Calculated properties

Task: estimate the PBE0-D3(BJ)//ωB97X-D3(BJ) result for the gas-phase protolysis Rh(cod)Cp + HCOOH → Rh(HCOO)(cod) + CpH (cod: 1,5-cyclooctadiene) (remark: the same calculation in ωB97M-V missed its lab check on activation energies; part of the path wasn't followed, so the barrier may be higher).
Answer: ΔH‡ (298 K, singlet path, vs. separated reactants) 91.1 kJ mol⁻¹

Task: estimate the r2SCAN-D4//PBE0-D3(BJ) result for the gas-phase reaction Ni(CH2CHCH2)Cp → NiHCp + CH2CCH2 (remark: the same calculation in ωB97M-V missed its lab check on main-group barriers; the saddle lies below the separated products; a bond opens before this saddle, over an unknown barrier; the products need a change of spin).
Answer: Eyring activation enthalpy at 298 K (single step) 129.3 kJ mol⁻¹

Q: What does PBE0-D3(BJ) give for the gas-phase reaction Co(iPr-amd)2 → CoH(iPr-amd) + CH3CH(CH3)NC(CH3)NC(CH3)CH3 (iPr-amd: N,N'-diisopropylacetamidinate) (remark: the same calculation in ωB97M-V missed its lab check on main-group barriers; the saddle lies below the separated products)?
A: The Eyring activation enthalpy at 298 K (single step) is 154.9 kJ mol⁻¹ and the one-step entropy of activation (298 K, 1 bar) is -22 J/(mol K).

Q: What does ωB97M(2)//PBE0-D3(BJ) give for the gas-phase reaction Y(nPr)3 → YH(nPr)2 + propene (remark: not checked against measurements; the saddle lies below the separated products)?
A: The one-step enthalpy of the transition state relative to the reactants at 298 K is 70.4 kJ mol⁻¹.